InSc2N3 [No. 71] by GLLB-SC → calculated band-gap energy 2.8 eV
CdMg3O4 [No. 47] by HSE06 → calculated band-gap energy 3.4 eV
BAl3P2As2 [Pmm2] by HSE06 → calculated band-gap energy 1.5 eV
GaPdPt2 [No. 69] by PBEsol → calculated band-gap energy 0.0 eV
SnAu2Sb [No. 166], +1.5% biaxial strain in the (11-20) plane, other dimensions held by HSE12s → calculated band-gap energy 0.0 eV
β-trigermanium tetranitride [No. 176], -2% biaxial strain in the (10-10) plane by M05-2X → calculated band-gap energy 7.3 eV
Cu4Ag2AsPS8 [No. 6] by r2SCAN → calculated band-gap energy 0.7 eV
CuAu-ordered AlGaN2 [No. 115], +2.25% shear strain between [100] and [001] by mTASK → calculated band-gap energy 4.0 eV
Na2RbSbO4 [No. 121], +3% biaxial strain in the (001) plane by HSE06 → calculated band-gap energy 4.3 eV
Ga4B3P7 [R3m] by LDA → calculated band-gap energy 0.6 eV
MgBaSe2 [No. 63] by r2SCAN → calculated band-gap energy 2.4 eV
Cu4LaCa [No. 44], on the lattice of CaLaAu4 by HSE06 → calculated band-gap energy 0.0 eV
AlZr2Hf [No. 139] by HSE06 → calculated band-gap energy 0.0 eV
β1-trinickel silicide, +6.75% shear strain between [110] and [001] by HSE06 → calculated band-gap energy 0.0 eV; vs measured: unstrained Ni3Si (Pm-3m): band gap 0 eV (metallic, no gap)
InPd5 [No. 123], on the lattice of Au5In by HSE06 → calculated band-gap energy 0.0 eV
Al5Ga3As4P4 [No. 160] by HSE06 → calculated band-gap energy 1.7 eV